First-principles data

MgPd2In (P4/mmm) was studied in DFT-r2SCAN, where its bandwidth of hyperbolic dispersion equals 0.00 eV and its avg. Im ε_inter for λ from 800 to 2500 nm equals 5.5.